Computed values

Within r2SCAN+rVV10, a neutral Pt monovacancy (V_Pt) (next to 6 Se) in Sn2Pt2SSe7 (P1, triclinic) (36-atom cell) is found to have a mean outward NN displacement Δr around the defect of -0.131 Å and a maximum host-atom displacement Δr_max of 0.596 Å.

Within PBEsol+DMFT, HfVSe4 (P21/m, monoclinic) is found to have a largest persistent d-electron local moment in the paramagnet of 0.977 μB, a maximum equal-time d-shell moment of 2.002 μB and a m*/m_band of 1.825.